Calculated properties

## Mo2V2S7Te (P3m1)
PBE+D3(BJ) results
density of electronic states g(E) within roughly 0.4 eV on either side of the Fermi level: 0.364 states/eV per atom
spin polarization P close to the Fermi level: -24.30 %
max. atomic spin moment ms: 0.766 Bohr magnetons

## ordered Hf0.5Zr0.5Se2, freestanding sheet
LDA results
remark: doubtful: it includes the strain energy of another functional's geometry
formation enthalpy: -1.29 eV atom⁻¹

## W3Ta5 (P2/m)
r2SCAN results
mean bond length between the Ta site and its 8 nearest neighbours: 2.833 Å

## ZrPtSe4 (P2/c), +1% biaxial strain in the (100) plane
PBE+D3(BJ) results
mean atomic volume: 22.8 Å³ per atom

## HfNb2O6 (C2), on the lattice of HfTi2O6
PBE results
⟨dNN⟩: 1.907 Å
mean bond length between the Nb site and its 4 nearest neighbours: 1.904 Å

## TiTaC2 (P4/mmm)
SevenNet-0 (machine-learned potential) results
G_VRH: 133.0 GPa
modulus of elasticity (Hill average): 344.5 GPa
C11: 459.0 GPa
C12: 264.4 GPa
C13: 125.0 GPa
C33: 578.4 GPa

## ordered Ga0.5Al0.5Sb (P-4m2), +3% uniaxial strain along [110]
TPSS results
E_strain: 4.729 meV per atom
stress along the uniaxial loading direction (positive for tension): 1.751 GPa

## SnSTe (P3m1), at 2 GPa
PBE+D3(BJ) results
density of electronic states g(E) within roughly 0.4 eV on either side of the Fermi level: 0.404 states/eV per atom